Simulation summary

Compound, Case, Method, Remark, Ratio of free-hole concentration to dopant concentration
Ge (Fd-3m) substitutionally doped with 1.4×10²¹ cm⁻³ Tl (3.12 at.%), "periodic array of neutral dopants, at the undoped r2SCAN lattice, no spin-orbit coupling, conduction band edge taken at L", HSE06 on r2SCAN geometries, not checked against measurements, 1
2H-stacked MoS2 (P63/mmc) in which arsenic substitutes for 2.08% of the sulfur atoms (impurity density 7.7×10²⁰ cm⁻³), "bulk layered crystal, periodic array of neutral dopants, at the undoped r2SCAN+rVV10 lattice, no spin-orbit coupling", r2SCAN on r2SCAN+rVV10 geometries, not checked against measurements, 1
P-site-doped InP (F-43m) with 3.1×10²⁰ Si atoms per cm³ (1.56% of that sublattice), "periodic array of neutral dopants, at the undoped r2SCAN+rVV10 lattice, no spin-orbit coupling", LAK on r2SCAN geometries, not checked against measurements, 1
"Si3Ge:B (P-4m2, [B] = 7.5×10²⁰ cm⁻³, 6.25% of Ge sites)", "ordered alloy, periodic array of neutral dopants, at the undoped r2SCAN lattice, no spin-orbit coupling", LAK on r2SCAN geometries, not checked against measurements, 1
"Si3Ge:Al (P-4m2, [Al] = 7.5×10²⁰ cm⁻³, 2.08% of Si sites)", "ordered alloy, periodic array of neutral dopants, site beside 2 Si and 2 Ge, at the undoped r2SCAN lattice, site symmetry mm2, no spin-orbit coupling", LAK on r2SCAN geometries, "not checked against measurements; another form is close in energy, and other methods may prefer it", 1
Ge (Fd-3m) with Tl on 1.56% of the Ge sites (6.8×10²⁰ cm⁻³), "periodic array of neutral dopants, at the undoped r2SCAN lattice, no spin-orbit coupling, conduction band edge taken at L", r2SCAN, not checked against measurements, 1
SiGe (F-43m) with In on 1.56% of the Ge sites (3.7×10²⁰ cm⁻³), "ordered alloy, periodic array of neutral dopants, at the undoped r2SCAN lattice, no spin-orbit coupling", LAK on r2SCAN geometries, not checked against measurements, 1
Fd-3m Si_(1−x)Tl_x with x = 1.56% (7.7×10²⁰ substitutional Tl atoms per cm³), "periodic array of neutral dopants, at the undoped r2SCAN lattice, no spin-orbit coupling", TASK on r2SCAN geometries, not checked against measurements, 1
Ge-site-doped SiGe (F-43m) with 3.7×10²⁰ Al atoms per cm³ (1.56% of that sublattice), "ordered alloy, periodic array of neutral dopants, at the undoped r2SCAN lattice, no spin-orbit coupling", TASK on r2SCAN geometries, not checked against measurements, 1
InAs (F-43m) with Be on 3.7% of the In sites (6.6×10²⁰ cm⁻³), "periodic array of neutral dopants, at the undoped r2SCAN+rVV10 lattice, no spin-orbit coupling", TASK on r2SCAN geometries, not checked against measurements, 1
Si3Ge (P-4m2) with Al on 1.56% of the Ge sites (1.9×10²⁰ cm⁻³), "ordered alloy, periodic array of neutral dopants, at the undoped r2SCAN lattice, no spin-orbit coupling", r2SCAN, not checked against measurements, 1
heavily Be-doped GaN (P6₃mc) at a doping level of 9.2×10²⁰ cm⁻³ (2.08% of Ga replaced), "periodic array of neutral dopants, at the undoped r2SCAN lattice, no spin-orbit coupling", r2SCAN, not checked against measurements, 1
"Si3Ge:Ga (P-4m2, [Ga] = 7.5×10²⁰ cm⁻³, 2.08% of Si sites)", "ordered alloy, periodic array of neutral dopants, site beside 2 Si and 2 Ge, at the undoped r2SCAN lattice, site symmetry mm2, no spin-orbit coupling", TASK on r2SCAN geometries, "not checked against measurements; another form is close in energy, and other methods may prefer it", 1
Si (Fd-3m) substitutionally doped with 1.5×10²¹ cm⁻³ Ga (3.12 at.%), "periodic array of neutral dopants, at the undoped r2SCAN lattice, no spin-orbit coupling", TASK on r2SCAN geometries, not checked against measurements, 1
In-site-doped InAs (F-43m) with 2.8×10²⁰ Zn atoms per cm³ (1.56% of that sublattice), "periodic array of neutral dopants, at the undoped r2SCAN+rVV10 lattice, no spin-orbit coupling", TASK on r2SCAN geometries, not checked against measurements, 1
Ge (Fd-3m) substitutionally doped with 1.4×10²¹ cm⁻³ Al (3.12 at.%), "periodic array of neutral dopants, at the undoped r2SCAN lattice, no spin-orbit coupling, conduction band edge taken at L", HSE06 on r2SCAN geometries, not checked against measurements, 1